DFT results

Task: estimate the DFT (r2SCAN) result for tetragonal ordered In₀.₅Al₀.₅N (I4̄2d, #122).
Answer: isochoric specific heat at 298 K 0.405 J/(g K)

Q: What does DFT (r2SCAN) give for cubic Cr₄AlNiS₈ (F4̄3m, #216)?
A: The isochoric specific heat at 298 K is 0.550 J/(g K).

Q: What does DFT (r2SCAN) give for monoclinic Sm₂C₃N₆ (C2/m, #12)?
A: The isochoric specific heat at 298 K is 0.429 J/(g K).

Task: estimate the DFT (r2SCAN) result for tetragonal CuAg₃S₂ (I4₁/a, #88).
Answer: isochoric specific heat at 298 K 0.314 J/(g K)